Calculated properties

Pd4SrP2 (space group P4_2/mnm) / r2SCAN / electrons per atom (filled shells, Pd 4d) 9.3 / band centre from the Fermi level (filled shells, Pd 4d) -3.35 eV / electrons per atom (filled shells, P 3p) 3.8 / band centre from the Fermi level (filled shells, P 3p) -4.17 eV
C16H20Gd2O20S2 (space group P-1) / r²SCAN+rVV10 / electrons per atom (filled shells, C 2p) 2.6 / band centre from the valence band top (filled shells, C 2p) -4.38 eV / electrons per atom (filled shells, O 2p) 4.8 / band centre from the valence band top (filled shells, O 2p) -3.41 eV / electrons per atom (filled shells, S 3p) 1.5 / band centre from the valence band top (filled shells, S 3p) -6.61 eV
PtPd5Ti6 (space group Cmmm) / r2SCAN / electrons per atom (filled shells, Ti 3d) 2.8 / band centre from the Fermi level (filled shells, Ti 3d) -1.87 eV / electrons per atom (filled shells, Pd 4d) 9.2 / band centre from the Fermi level (filled shells, Pd 4d) -3.86 eV / electrons per atom (filled shells, Pt 5d) 8.9 / band centre from the Fermi level (filled shells, Pt 5d) -4.16 eV
SrCu2Te2O6Cl2 (space group P2_1) / r²SCAN+U / electrons per atom (filled shells, Cu 3d) 9.2 / band centre from the valence band top (filled shells, Cu 3d) -3.34 eV / electrons per atom (filled shells, Te 5s) 1.4 / band centre from the valence band top (filled shells, Te 5s) -8.22 eV / electrons per atom (filled shells, Te 5p) 1.9 / band centre from the valence band top (filled shells, Te 5p) -4.18 eV
Al5CrLa (space group P4/mmm) / r2SCAN / electrons per atom (filled shells, Al 3p) 2.0 / band centre from the Fermi level (filled shells, Al 3p) -2.84 eV
RuSnBaO6 (space group P-31c) / r2SCAN / electrons per atom (filled shells, Ru 4d) 5.4 / band centre from the valence band top (filled shells, Ru 4d) -4.65 eV / electrons per atom (filled shells, O 2p) 4.9 / band centre from the valence band top (filled shells, O 2p) -2.73 eV
AgTi2 (space group Cmcm) / r2SCAN / electrons per atom (filled shells, Ti 3d) 2.9 / band centre from the Fermi level (filled shells, Ti 3d) -1.23 eV / electrons per atom (filled shells, Ag 4d) 9.8 / band centre from the Fermi level (filled shells, Ag 4d) -5.30 eV
IrLa4TeSe2 (space group P2/m) / r²SCAN+rVV10 / electrons per atom (filled shells, Te 5s) 1.5 / band centre from the Fermi level (filled shells, Te 5s) -11.96 eV / electrons per atom (filled shells, Te 5p) 4.3 / band centre from the Fermi level (filled shells, Te 5p) -3.71 eV / electrons per atom (filled shells, Se 4p) 4.5 / band centre from the Fermi level (filled shells, Se 4p) -3.93 eV
C11H16Ag4I4N4 (space group P2/c) / r²SCAN+rVV10 / electrons per atom (filled shells, H 1s) 0.7 / band centre from the valence band top (filled shells, H 1s) -5.85 eV / electrons per atom (filled shells, I 5p) 5.5 / band centre from the valence band top (filled shells, I 5p) -1.96 eV
Cs2PdI2Br4 (space group I4/mmm) / r²SCAN+rVV10 / electrons per atom (filled shells, Cs 5p) 6.0 / band centre from the valence band top (filled shells, Cs 5p) -7.28 eV / electrons per atom (filled shells, Pd 4d) 8.8 / band centre from the valence band top (filled shells, Pd 4d) -2.58 eV / electrons per atom (filled shells, I 5p) 5.1 / band centre from the valence band top (filled shells, I 5p) -1.69 eV
Tl8I4Br3F (space group C2/m) / r²SCAN+rVV10 / electrons per atom (filled shells, Tl 6s) 1.9 / band centre from the valence band top (filled shells, Tl 6s) -4.34 eV / electrons per atom (filled shells, Tl 6p) 0.7 / band centre from the valence band top (filled shells, Tl 6p) -2.75 eV / electrons per atom (filled shells, I 5p) 5.2 / band centre from the valence band top (filled shells, I 5p) -1.82 eV
Ta3TeI7 (space group P3m1) / r²SCAN+rVV10 / electrons per atom (filled shells, I 5p) 5.1 / band centre from the valence band top (filled shells, I 5p) -3.23 eV
ZnPt6Ba2As (space group C2/m) / r2SCAN / electrons per atom (filled shells, As 4s) 1.6 / band centre from the Fermi level (filled shells, As 4s) -12.39 eV / electrons per atom (filled shells, As 4p) 3.7 / band centre from the Fermi level (filled shells, As 4p) -4.77 eV
AuPt2Sr2 (space group Immm) / r2SCAN / electrons per atom (filled shells, Pt 5d) 9.4 / band centre from the Fermi level (filled shells, Pt 5d) -2.85 eV / electrons per atom (filled shells, Au 5d) 9.8 / band centre from the Fermi level (filled shells, Au 5d) -4.63 eV
AuAg3F12 (space group P-1) / r2SCAN / electrons per atom (filled shells, Ag 4d) 9.1 / band centre from the Fermi level (filled shells, Ag 4d) -2.85 eV / electrons per atom (filled shells, Au 5d) 7.9 / band centre from the Fermi level (filled shells, Au 5d) -6.46 eV / electrons per atom (filled shells, F 2p) 5.5 / band centre from the Fermi level (filled shells, F 2p) -3.44 eV
Ba2NO6H3 (space group P-62m) / r2SCAN / electrons per atom (filled shells, Ba 5p) 5.9 / band centre from the valence band top (filled shells, Ba 5p) -9.98 eV / electrons per atom (filled shells, N 2p) 1.8 / band centre from the valence band top (filled shells, N 2p) -8.34 eV / electrons per atom (filled shells, H 1s) 0.3 / band centre from the valence band top (filled shells, H 1s) -4.22 eV
Ag2InGa (space group R-3m) / r2SCAN / electrons per atom (filled shells, Ga 4s) 1.4 / band centre from the Fermi level (filled shells, Ga 4s) -5.91 eV / electrons per atom (filled shells, Ga 4p) 2.2 / band centre from the Fermi level (filled shells, Ga 4p) -3.58 eV
C4H12Cl2CoN20 (space group P4nc) / r²SCAN+rVV10 / electrons per atom (filled shells, H 1s) 0.4 / band centre from the valence band top (filled shells, H 1s) -8.95 eV / electrons per atom (filled shells, Cl 3p) 5.6 / band centre from the valence band top (filled shells, Cl 3p) -2.69 eV
SnAgTi2 (space group P4/mmm) / r2SCAN / electrons per atom (filled shells, Sn 5p) 3.3 / band centre from the Fermi level (filled shells, Sn 5p) -3.41 eV
Re3Sc2Si4 (space group P4_12_12) / r2SCAN / electrons per atom (filled shells, Sc 3d) 2.0 / band centre from the Fermi level (filled shells, Sc 3d) -2.79 eV / electrons per atom (filled shells, Re 5d) 6.3 / band centre from the Fermi level (filled shells, Re 5d) -3.08 eV / electrons per atom (filled shells, Si 3p) 2.9 / band centre from the Fermi level (filled shells, Si 3p) -4.35 eV
CaMgAu (space group I4/mmm) / r2SCAN / electrons per atom (filled shells, Au 5d) 9.8 / band centre from the Fermi level (filled shells, Au 5d) -4.86 eV
C4H9FeN2O2S (space group C2/m) / r²SCAN+rVV10 / electrons per atom (filled shells, N 2p) 2.9 / band centre from the valence band top (filled shells, N 2p) -6.50 eV / electrons per atom (filled shells, H 1s) 0.6 / band centre from the valence band top (filled shells, H 1s) -4.73 eV / electrons per atom (filled shells, Fe 3d) 6.5 / band centre from the valence band top (filled shells, Fe 3d) -1.80 eV
PtPdNi2Fe (space group P2_1/m) / r2SCAN / electrons per atom (filled shells, Fe 3d) 6.5 / band centre from the Fermi level (filled shells, Fe 3d) -3.67 eV / electrons per atom (filled shells, Ni 3d) 8.8 / band centre from the Fermi level (filled shells, Ni 3d) -2.30 eV / electrons per atom (filled shells, Pd 4d) 9.3 / band centre from the Fermi level (filled shells, Pd 4d) -3.31 eV
CoSr2SbO6 (space group P2_1/c) / r²SCAN+U / electrons per atom (filled shells, Co 3d) 6.7 / band centre from the valence band top (filled shells, Co 3d) -4.85 eV / electrons per atom (filled shells, Sb 5s) 0.6 / band centre from the valence band top (filled shells, Sb 5s) -8.10 eV / electrons per atom (filled shells, Sb 5p) 1.0 / band centre from the valence band top (filled shells, Sb 5p) -4.62 eV
CrNiTe2 (space group P2_1/c) / r²SCAN+rVV10 / electrons per atom (filled shells, Te 5p) 4.3 / band centre from the Fermi level (filled shells, Te 5p) -3.50 eV
VWO4 (space group P-1) / r²SCAN+U / electrons per atom (filled shells, V 3d) 3.1 / band centre from the valence band top (filled shells, V 3d) -2.36 eV / electrons per atom (filled shells, W 5d) 3.2 / band centre from the valence band top (filled shells, W 5d) -5.13 eV / electrons per atom (filled shells, O 2p) 4.9 / band centre from the valence band top (filled shells, O 2p) -4.70 eV
Sc3Ag2In (space group P4/mmm) / r2SCAN / electrons per atom (filled shells, Sc 3d) 1.8 / band centre from the Fermi level (filled shells, Sc 3d) -1.75 eV / electrons per atom (filled shells, Ag 4d) 9.7 / band centre from the Fermi level (filled shells, Ag 4d) -5.36 eV / electrons per atom (filled shells, In 5s) 1.2 / band centre from the Fermi level (filled shells, In 5s) -5.98 eV
PtMo2C (space group P-3m1) / r2SCAN / electrons per atom (filled shells, Mo 4d) 5.1 / band centre from the Fermi level (filled shells, Mo 4d) -3.63 eV / electrons per atom (filled shells, Pt 5d) 8.8 / band centre from the Fermi level (filled shells, Pt 5d) -3.96 eV / electrons per atom (filled shells, C 2p) 3.1 / band centre from the Fermi level (filled shells, C 2p) -5.60 eV
scandium tellurite (Sc2(TeO3)3) (space group P6_3/m) / r2SCAN / electrons per atom (filled shells, O 2p) 5.0 / band centre from the valence band top (filled shells, O 2p) -1.90 eV
MgAc2H8 (space group Imm2) / r2SCAN / electrons per atom (filled shells, Ac 6d) 2.0 / band centre from the valence band top (filled shells, Ac 6d) -2.54 eV / electrons per atom (filled shells, Ac 5f) 0.5 / band centre from the valence band top (filled shells, Ac 5f) -1.60 eV / electrons per atom (filled shells, H 1s) 1.2 / band centre from the valence band top (filled shells, H 1s) -2.22 eV
Ni21Si2B6 (space group Fm-3m) / r2SCAN / electrons per atom (filled shells, Ni 3d) 8.8 / band centre from the Fermi level (filled shells, Ni 3d) -2.33 eV / electrons per atom (filled shells, Si 3p) 3.0 / band centre from the Fermi level (filled shells, Si 3p) -4.75 eV / electrons per atom (filled shells, B 2p) 2.8 / band centre from the Fermi level (filled shells, B 2p) -4.94 eV
CuWTi2 (space group Fm-3m) / r2SCAN / electrons per atom (filled shells, Ti 3d) 2.9 / band centre from the Fermi level (filled shells, Ti 3d) -1.82 eV / electrons per atom (filled shells, W 5d) 5.4 / band centre from the Fermi level (filled shells, W 5d) -1.72 eV / electrons per atom (filled shells, Cu 3d) 9.6 / band centre from the Fermi level (filled shells, Cu 3d) -3.57 eV